Calculated properties

DFT-r2SCAN predicts that BaAg2CuF8 (I-4) (at 15 GPa) has a DOS near E_F (about ±0.4 eV) of 0.248 states/eV per atom, a spin polarization around the Fermi energy of 20.51 % and a largest local spin magnetic moment μ_spin of 0.699 μ_B. HLE17 gives C₁₈H₁₂N₂Se₂ (P1̄, no. 2) a DOS near E_F (about ±0.4 eV) of 0.068 states/eV per atom.